First-principles data

According to HSE06, F on O's site next to Si on Hf's site in monoclinic HfO2 (P21/c) (charge 0, spin 1/2, on the O site with 3 Hf at a mean 2.08 Å, about C1 symmetry, nucleus: Hf with 7 O at 2.03 to 2.24 Å, 3.48 Å from the atom with the most spin) (remark: the isotropic part lacks core polarization) has a smallest-magnitude principal value of the ¹⁷⁷Hf hyperfine tensor of 8.23 MHz, an intermediate-magnitude principal value of the ¹⁷⁷Hf hyperfine tensor of 8.48 MHz and a largest-magnitude principal value of the ¹⁷⁷Hf hyperfine tensor of 10.7 MHz.